First-principles data

With r²SCAN+rVV10, we obtain for a freestanding (001)-oriented monoclinic HfO2 (P21/c) thin film with a thickness of 6 cation layers (HCl adsorbed on both faces, 2 per 26 Å² on each) (remark: not checked against measurements) an average bond length d_avg in cation layer 1 from the surface (mean of both sides of the slab) of 2.182 Å, an average bond length d_avg in cation layer 2 from the surface (mean of both sides of the slab) of 2.122 Å and an average bond length d_avg in cation layer 3 from the surface (mean of both sides of the slab) of 2.124 Å.

Calculations on a free-standing (111) film of 5 cation layers cut from polar orthorhombic (Pca21) ZrO2 (polar axis c, with 1 × (F⁻ added on the positive face and H⁺ added on the negative face) per 46 Å² cell) with r²SCAN+rVV10 (remark: not checked against measurements) yield a mean metal–ligand bond distance ⟨d⟩ in metal layer 1 numbered from the positive polar face of 2.129 Å, a mean metal–ligand bond distance ⟨d⟩ in metal layer 2 numbered from the positive polar face of 2.147 Å, a mean metal–ligand bond distance ⟨d⟩ in metal layer 3 numbered from the positive polar face of 2.148 Å, a mean metal–ligand bond distance ⟨d⟩ in metal layer 4 numbered from the positive polar face of 2.147 Å and a mean metal–ligand bond distance ⟨d⟩ in metal layer 5 numbered from the positive polar face of 2.125 Å.